First-principles data

HSE06 run on Ni3Pt2Co2 (C2/m, no. 12), +0.8% uniaxial strain along [010] (remark: doubtful: it relaxed to a cell whose proportions differ from the given one's by over 8%) finished: mean atomic volume = 13.0 A^3/atom
HSE06 run on Ga4InP2As3 (Imm2, no. 44) finished: mean atomic volume = 22.9 A^3/atom
AM05 run on tetragonal tungsten bronze Nb5LaK2O15 (P4/mbm, no. 127), -1.2% biaxial strain in the (001) plane finished: calculated Eg = 1.89 eV
r2SCAN run on Li2GeTe3 (Imm2) finished: mean atomic volume = 30.3 A^3/atom
PBEsol run on MgB2Se4 (I4/m, no. 87) finished: mean atomic volume = 19.8 A^3/atom
PBEsol+DMFT run on RuFeP2 (P21/m), +0.5% biaxial strain in the (001) plane finished: largest long-lived d-shell local moment in the paramagnetic state = 0.296 Bohr magnetons, maximum equal-time d-shell moment = 1.647 Bohr magnetons, mass enhancement factor = 1.404
PBEsol+DMFT run on V2MnBaK2O8 (P-3m1, no. 164), +2% biaxial strain in the (11-20) plane finished: largest long-lived d-shell local moment in the paramagnetic state = 4.784 Bohr magnetons, maximum equal-time d-shell moment = 4.807 Bohr magnetons
GW (G0W0 from PBE) run on ZnHF (Pmn21, no. 31), on the lattice of MgHF finished: calculated direct band gap = 4.545 eV, median energy of optical excitations = 8.110 eV
PBEsol run on cubic Laves phase Mn2U (remark: doubtful) finished: net spin moment = 0.63 μ_B/atom
AM05 run on In2Cu2Rh4BC (I4/mmm, no. 139) finished: electronic DOS in a window of about ±0.2 eV centered on the Fermi energy = 0.333 states/eV per atom
r2SCAN run on Al6CuAgIr2 (P3m1, no. 156), on the lattice of Ni2AgCuAl6 finished: average nearest-neighbor distance = 2.437 Å, mean distance between the iridium site and the 11 closest atoms = 2.619 Å
PBEsol+DMFT run on VTl2I5Br (I4mm, no. 107) finished: largest long-lived d-shell local moment in the paramagnetic state = 1.349 Bohr magnetons, maximum equal-time d-shell moment = 1.982 Bohr magnetons, mass enhancement factor = 2.900
PET-OMat-S (machine-learned potential) run on CoTa2B2 (Immm, no. 71) (remark: without LO-TO splitting) finished: highest optical phonon frequency at Γ = 553 cm⁻¹
PBEsol run on Cd4MgHgSe4Te2 (Pmm2), at 4.5 GPa finished: calculated Eg = 0.44 eV
HLE16 run on C4MnNSe5 (C2/c, no. 15) finished: hole eff. mass (directional harmonic avg.) = 2.268 m_0
WC run on Pt3Ti5 (P-4m2, no. 115) finished: electronic DOS in a window of about ±0.2 eV centered on the Fermi energy = 0.771 states/eV per atom
PBEsol run on MoTi4N5 (I4/mmm) (remark: without LO-TO splitting) finished: highest optical phonon frequency at Γ = 598 cm⁻¹
r2SCAN run on Ca2TeF2 (P-3m1, no. 164), -1.5% biaxial strain in the (11-20) plane finished: strain energy per atom = 3.125 meV atom⁻¹, ⟨σ∥⟩ (tension positive) = -1.623 GPa
r2SCAN run on RhW2Ti3 (I4/mmm, no. 139), I4/mmm order with 56% unlike pairs finished: electronic DOS in a window of about ±0.4 eV centered on the Fermi energy = 0.853 states/eV per atom
HSE06 run on barium hexaboride (Pm-3m, no. 221) (remark: doubtful) finished: calculated Eg = 0.44 eV
PET-OMAD-S (machine-learned potential) run on ZnAg2SiS4 (Pc, no. 7), +3% uniaxial strain along [010] finished: mean atomic volume = 20.4 A^3/atom
PBEsol run on SnIr7 (Fm-3m, no. 225) finished: mean atomic volume = 14.6 A^3/atom
r2SCAN run on In6P4AsSb (P3m1, no. 156), -3% biaxial strain in the (0001) plane finished: mean atomic volume = 26.5 A^3/atom
LDA run on Hg3MgSTe3 (R3m, no. 160) finished: formation enthalpy = -0.27 eV per atom